Computed values

titanium technetium silicide TiTc₂Si₆ (No. 139)
functional: r²SCAN
electron-phonon resistivity at 300 K along the direction of highest conductivity: 54.28 μΩ·cm
electrical resistivity anisotropy ratio (max/min): 1.05
ρph(77 K) from Ziman's formula with r2SCAN: 6.26 μΩ·cm
temperature coefficient of resistivity (TCR) due to electron-phonon scattering at 300 K, calculated with r2SCAN: 0.396 % per K
Drude relaxation time at 300 K (r2SCAN): 5.9 fs
intraband plasma energy at the r2SCAN level: 3.84 eV

Lu-Ni-Sn compound Lu₂NiSn₆ (No. 65)
functional: r2SCAN+rVV10
mass density: 9.00 g/cm^3
energy above the lowest-energy combination of other phases: -14 meV atom⁻¹
E_coh: 4.32 eV per atom
N(EF): 0.30 per eV per atom

RaPtHgIn2 (I4mm)
functional: r2SCAN+rVV10
ΔHf: -0.57 eV per atom

hafnium rhodium nitride Hf₃RhN (No. 63)
functional: r²SCAN
computed E_gap: 0.00 eV